First-principles data

According to r²SCAN+rVV10, Si$_2$BAs (space group I-42d) has a volume per atom of 16 Å³ per atom. According to HSE06 hybrid DFT, La2NiMnO6 (space group P21/c) has a volume per atom of 12 Å³ per atom. According to r2SCAN meta-GGA, ScZr$_9$Al$_2$ (space group P4/mmm) has a volume per atom of 22 Å³ per atom. At the r²SCAN+rVV10 level, AgAl$_5$Te$_8$ (space group P-42m) shows a volume per atom of 31 Å³ per atom. At the r²SCAN+rVV10 level, Bi$_4$Sb$_3$Te (space group Pm) shows a volume per atom of 33 Å³ per atom. At the r²SCANh level, Ca$_7$PbTi$_{16}$O$_{40}$ (space group Fmm2) shows a volume per atom of 13 Å³ per atom. At the HSE06 hybrid DFT level, RaO (space group Fm-3m) (no spin) shows a volume per atom of 23 Å³ per atom. At the HSE06 hybrid DFT level, LiIn(CN$_2$)$_2$ (space group Pbcn) shows a volume per atom of 12 Å³ per atom. At the r²SCAN+U level, Sr$_{16}$AgCo$_7$Te$_8$O$_{48}$ (space group P-1) shows a volume per atom of 13 Å³ per atom. According to HSE06+D3, In$_7$AlSb$_8$ (space group F-43m) has a volume per atom of 33 Å³ per atom. According to HSEsol, Pb$_7$BeGa$_{16}$Te$_{16}$Se$_{16}$ (space group P1) has a volume per atom of 29 Å³ per atom. At the r2SCAN meta-GGA level, Tl$_5$CeS$_4$ (space group C2/m) shows a volume per atom of 31 Å³ per atom.